DFT results

crystal & symmetry & case & functional & remark & result & measured \\
\hline
HfTa$_{6}$C$_{7}$ & No. 71 & - & PET-OMAD-S (machine-learned potential) & - & lowest zone-center optical phonon frequency (negative if imaginary) 75.37 1/cm & - \\
BiCuTeCl$_{2}$ & No. 63 & - & MACE-MPA-0+D3(BJ) (machine-learned potential) & - & lowest zone-center optical phonon frequency (negative if imaginary) -91.35 1/cm & - \\
L12 lanthanum tristannide & No. 221 & - & PET-MAD-S 1.6 (machine-learned potential) & - & lowest zone-center optical phonon frequency (negative if imaginary) 45.37 1/cm & - \\
LaBiO$_{3}$ & No. 25 & - & PBE+D3(BJ) & - & lowest zone-center optical phonon frequency (negative if imaginary) -132.4 1/cm & - \\
In$_{3}$PAs$_{2}$ & No. 119 & - & MACE-MPA-0 (machine-learned potential) & - & lowest zone-center optical phonon frequency (negative if imaginary) 56.17 1/cm & - \\
CdAu$_{2}$GeSe$_{4}$ & No. 121 & - & DFT-r2SCAN & - & lowest zone-center optical phonon frequency (negative if imaginary) -32.18 1/cm & - \\
wurtzite GaN & P63mc & at 12 GPa & DFT-PBEsol & - & lowest zone-center optical phonon frequency (negative if imaginary) 131.4 1/cm; mean electronic dielectric constant ε$_{∞}$ 5.555; isotropically averaged refractive index n(λ → ∞) 2.357; linear birefringence (e-ray index minus o-ray index) 0.036 & GaN (wurtzite, P63mc) at ambient pressure: electronic permittivity = 5.35 (high-frequency), refractive index = 2.35 (at 1000 nm) \\
AlGaLa$_{2}$O$_{6}$ & No. 123 & - & DFT (LDA) & - & lowest zone-center optical phonon frequency (negative if imaginary) 84.47 1/cm & - \\
PtCu3 & Pm-3m & - & DFT-PBE & - & lowest zone-center optical phonon frequency (negative if imaginary) 134.6 1/cm & - \\
PbMgS$_{2}$ & No. 123 & - & DFT (LDA) & - & lowest zone-center optical phonon frequency (negative if imaginary) 36.20 1/cm & - \\
tin monoselenide (SnSe) & - & atomically thin sheet, +2.4% in-plane biaxial strain & SevenNet-0 (machine-learned potential) & - & lowest zone-center optical phonon frequency (negative if imaginary) 41.93 1/cm & - \\
ordered In$_{0.5}$Al$_{0.5}$P & No. 156 & +1% (0001) biaxial strain & DFT-PBE & - & lowest zone-center optical phonon frequency (negative if imaginary) 47.78 1/cm & - \\
Al$_{2}$NiTi$_{3}$Hf$_{3}$ & No. 38 & - & MACE-MPA-0 (machine-learned potential) & - & lowest zone-center optical phonon frequency (negative if imaginary) 70.72 1/cm & - \\
Ta2MoHg & Fm-3m & - & DFT-PBE & - & lowest zone-center optical phonon frequency (negative if imaginary) 111.2 1/cm & - \\
Sn$_{3}$TiS$_{7}$Te & No. 160 & - & PET-MAD-S 1.6 (machine-learned potential) & - & lowest zone-center optical phonon frequency (negative if imaginary) 55.42 1/cm & - \\
In2Te5 & I4/m & - & PW91 & - & lowest zone-center optical phonon frequency (negative if imaginary) 45.89 1/cm & - \\
ScBN$_{2}$ & No. 160 & - & DFT-PBE & - & lowest zone-center optical phonon frequency (negative if imaginary) 155.9 1/cm & - \\
4H-zinc sulphide & - & -2.25% (0001) biaxial strain & Stillinger-Weber (force field) & - & lowest zone-center optical phonon frequency (negative if imaginary) 57.76 1/cm & - \\
titanium orthosilicate (TiSiO$_{4}$) & No. 164 & - & MACE-MPA-0 (machine-learned potential) & - & lowest zone-center optical phonon frequency (negative if imaginary) -189.2 1/cm & - \\
PbAl2HfO6 & R32 & - & MACE-MPA-0+D3(BJ) (machine-learned potential) & - & lowest zone-center optical phonon frequency (negative if imaginary) -223.5 1/cm & - \\
Li12WMoN8 & P-4m2 & - & PET-OMat-S (machine-learned potential) & - & lowest zone-center optical phonon frequency (negative if imaginary) 155.5 1/cm & - \\
AlSc$_{2}$YN$_{4}$ & No. 99 & - & DFT-PBE & - & lowest zone-center optical phonon frequency (negative if imaginary) -224.1 1/cm & - \\
β1-ZnNi & - & uniaxial ε_[110] = +1%, ε$_{⊥}$ = 0 & DFT-PBE & - & lowest zone-center optical phonon frequency (negative if imaginary) 199.8 1/cm & - \\
BFN (Ba$_{2}$FeNbO$_{6}$) & No. 123 & - & MACE-MPA-0 (machine-learned potential) & not the ground state & lowest zone-center optical phonon frequency (negative if imaginary) -113.0 1/cm & - \\